crystal	case	method	remark	iridium 4f7/2 electron binding energy below the Fermi level after calibration against a single experimental peak [eV]	Ir 4f7/2 binding energy shift relative to the substrate peak [eV]
clean Ir(111) surface	surface Ir atom (bonded to 9 Ir, and to Xe of the adsorbate; level with the adsorbate-free surface's top heavy atom) beside reacted XeF2 (split into Xe (on Ir) and 2 × F (on Ir)), areal coverage of 0.98 per square nanometer	PBEsol ΔSCF on r2SCAN+rVV10 geometries	its lab check passed, but had no case like this; other products may be lower	60.38	-0.42